According to DFT-HSE06, the (11-20) surface of CaLaPd4Ga2 (P-6m2) (4.4 Å film) has a calculated VBM–CBM gap of 0.0 eV.